Q: What does DFT (PBEsol) give for Pd2GeSi in C222?
A: The D(E) averaged from about 0.2 eV below to about 0.2 eV above EF is 0.382 states/eV per atom and the mean Fermi velocity ⟨vF⟩ is 5.469 10⁵ m/s.

Q: What does r2SCAN+rVV10 give for Na2MnF4 in I4/mmm?
A: The total magnetic moment per atom is 0.00 μB/atom.

Q: What does HSEsol give for FeAsS in P21/c (-4.5% biaxial strain in the (100) plane) (remark: doubtful)?
A: The calculated minimum direct energy gap is 1.679 eV.
When unstrained FeAsS (P21/c) is measured, the band gap is 0.78 eV.

Task: estimate the DFT (PBE) result for orthorhombic ordered Si0.5Ge0.5O2 in Pnc2.
Answer: electron effective mass m* 0.30 mₑ